{"formula": "Ca2Fe3LaO9", "sg": "#164", "xc": "DFT-HSE06", "net spin moment [Bohr magnetons per atom]": 0.9}
{"formula": "Al2C4Ta5Ti", "sg": "#164", "case": "substitutional vanadium on the Ta site (site 2 of 3), 1 in 20", "xc": "DFT-r2SCAN", "cell parameter a [Å]": 3.079, "c [Å]": 18.97, "average distance from the dopant site to its 3 nearest neighbors [Å]": 2.097, "volume change per atom [%]": -0.628}
{"formula": "Al4Co2PtRu", "sg": "#166", "case": "neutral Ru_Pt, 32-atom cell, from the pure elements", "xc": "r2SCAN+rVV10", "remark": "doubtful", "formation enthalpy [eV]": 0.1}
{"formula": "Si3Ti2", "sg": "#69", "case": "substitutional vanadium on the Ti site (11-fold site), 1 in 12", "xc": "DFT-PBEsol", "density of electronic states g(E) within roughly 0.4 eV on either side of the Fermi level [states/eV per atom]": 0.395}
{"formula": "Co3Fe2Mn3", "sg": "#25", "xc": "rev-vdW-DF2", "remark": "doubtful: it includes the strain energy of another functional's geometry", "alloy formation enthalpy from the Pmm2 parent compounds Mn3Fe5 and Mn3Co5 [meV per atom]": 1.755}
{"formula": "SrCaNF", "sg": "R3m", "xc": "optB86b-vdW", "remark": "doubtful", "harmonic average of the effective mass of holes over crystal directions [m0]": 3.015}
{"formula": "Mg2Zn3Se3Te2", "sg": "Cm", "case": "neutral Te-on-Se antisite (site 3 of 3), 30-atom cell", "xc": "DFT-r2SCAN", "mean radial shift ⟨Δr⟩ of the defect's first neighbours (negative if inward) [Å]": 0.159, "largest displacement magnitude among host-lattice atoms [Å]": 0.190}
{"formula": "Cu2HfS3", "sg": "#11", "case": "(010)-oriented surface, 9.1 Å film", "xc": "DFT-r2SCAN", "EA [eV]": 4.7}
{"formula": "SSb4SeTe4", "sg": "#160", "case": "As_S, 1 in 4", "xc": "r2SCAN+rVV10", "calculated widest gap in the density of states around E_F [eV]": 0.214, "calculated energy gap between occupied and unoccupied states [eV]": 0.000}
{"formula": "BiSb3Te6", "case": "(010) slab, about 8 Å thick (on the ordered crystal's own axes), with Se for the outermost Te", "xc": "TASK", "EA [eV]": 3.9}
{"formula": "MnSe8Ti4", "sg": "#166", "case": "Pb_Ti (site 2 of 2), 1 in 16", "xc": "mBEEF", "remark": "doubtful: it includes the strain energy of another functional's geometry", "energy of substitution [eV]": 2.9}
{"formula": "lanthanum cobalt oxide", "sg": "#167", "case": "Y_La, 1 in 8", "xc": "DFT-PBEsol", "energy of substitution [eV]": 0.1}
{"formula": "Al8Cu2Ni2RuW3", "sg": "#69", "xc": "DFT-r2SCAN", "enthalpy of formation [eV/atom]": -0.2}
{"formula": "GaIn5P5Sb", "sg": "#25", "case": "neutral V_In (site 2 of 5), 24-atom cell, from the pure elements", "xc": "DFT-r2SCAN", "formation enthalpy [eV]": 2.6}
{"formula": "BaIrGaO6", "sg": "P312", "xc": "MACE-MPA-0 (machine-learned potential)", "enthalpy of formation [eV/atom]": -1.6}
{"formula": "Mg2ScSn3", "sg": "#65", "case": "(010)-oriented surface, 7.1 Å film", "xc": "DFT-r2SCAN", "calculated band gap [eV]": 0.0}
{"formula": "AgAlY", "sg": "#189", "case": "(10-10)-oriented surface, 12.4 Å film", "xc": "DFT-r2SCAN", "density of electronic states g(E) within roughly 0.2 eV on either side of the Fermi level [states/eV per atom]": 0.669}
{"formula": "ZrTi2Nb2N5", "sg": "I4mm", "case": "O substituting for N (next to 5 Ti and 1 Zr), 1 in 25", "xc": "DFT-PBEsol", "remark": "doubtful", "energy of substitution [eV]": -1.4}
{"formula": "CaClO", "sg": "#12", "case": "atomically thin sheet, 3 layers", "xc": "HSE06+D3", "EA [eV]": 3.3}
{"formula": "GaInSe2", "sg": "#51", "case": "Tl_In, 1 in 8", "xc": "vdW-DF-C09", "calculated widest gap in the density of states around E_F [eV]": 0.510, "calculated energy gap between occupied and unoccupied states [eV]": 0.510}
{"formula": "CdS6Se2Zn7", "sg": "#156", "case": "neutral V_Zn (site 4 of 7), 48-atom cell", "xc": "DFT-r2SCAN", "mean radial shift ⟨Δr⟩ of the defect's first neighbours (negative if inward) [Å]": -0.027, "largest displacement magnitude among host-lattice atoms [Å]": 0.186}
{"formula": "Ga2InSn", "sg": "#129", "xc": "r2SCAN-L", "remark": "doubtful", "density of electronic states g(E) within roughly 0.2 eV on either side of the Fermi level [states/eV per atom]": 0.531}
{"formula": "TiCo3Al2", "sg": "Cmmm", "case": "(010) surface, 12.2 Å film", "xc": "DFT-r2SCAN", "work function φ [eV]": 4.6}
{"formula": "InLaNi2", "sg": "#194", "case": "Sr_La, 1 in 8", "xc": "r2SCAN+SOC", "remark": "doubtful: it includes the strain energy of another functional's geometry", "energy of substitution [eV]": 0.8}
{"formula": "GeNiPd5Si2", "sg": "#38", "xc": "DFT-HSE06", "density of electronic states g(E) within roughly 0.2 eV on either side of the Fermi level [states/eV per atom]": 0.166}
{"formula": "Au2BaMgZn", "sg": "#119", "case": "(100)-oriented surface, 6.5 Å film", "xc": "DFT-r2SCAN", "work function φ [eV]": 3.3}
{"formula": "CdHgZn2S4", "sg": "P-42m", "case": "neutral Hg-on-Zn antisite, 32-atom cell, from the pure elements", "xc": "WC", "remark": "doubtful: it includes the strain energy of another functional's geometry", "formation enthalpy [eV]": 1.0}
{"formula": "AsRhZr", "sg": "#216", "case": "neutral Zr_Rh, 24-atom cell", "xc": "DFT-HSE06", "remark": "doubtful: the moment doesn't fit the electron count, so bands are partly filled on this k-mesh", "calculated energy gap between occupied and unoccupied states [eV]": 0.000, "net spin magnetisation per cell [μB]": 3.25, "largest local magnetic moment (spin contribution) [μB]": 0.850}
{"formula": "Ti6In2N", "sg": "Fm-3m", "xc": "PET-OMat-S (machine-learned potential)", "longitudinal wave speed c_L in a polycrystal [km s⁻¹]": 5.503, "transverse sound velocity v_t of the polycrystalline aggregate [km s⁻¹]": 2.703, "Debye temperature from elastic constants [K]": 356.4}
{"formula": "Ga2SiV5", "sg": "#69", "case": "neutral Si_Ga, 32-atom cell", "xc": "r2SCAN+SOC", "density of electronic states g(E) within roughly 0.4 eV on either side of the Fermi level [states/eV per atom]": 0.536}
{"formula": "AuCrTe2", "sg": "#166", "case": "(10-10)-oriented surface, 10.3 Å film", "xc": "DFT-HSE06", "remark": "doubtful: this k-mesh is coarse for a metal", "work function φ [eV]": 5.0}
{"formula": "ZrPd14In", "sg": "P4/mmm", "case": "neutral Pd vacancy (site 5 of 5), 32-atom cell, from the pure elements", "xc": "r2SCAN+SOC", "remark": "doubtful: it includes the strain energy of another functional's geometry", "formation enthalpy [eV]": 1.4}